{"compound": "BaSrBi4O12 (barium strontium bismuth oxide)", "space_group": "C2/m", "system": "+0.8% (001) biaxial strain", "method": "PET-OMat-S (machine-learned potential)", "E(ε) − E(0) [meV atom⁻¹]": 0.543, "mean in-plane stress σ_∥ (positive = tensile) [GPa]": 0.646}
{"compound": "GeO2", "space_group": "C2/m", "system": "[001] axis strained uniaxially by -0.5%", "method": "r²SCAN", "E(ε) − E(0) [meV atom⁻¹]": 0.042, "tension-positive uniaxial stress [GPa]": -0.118}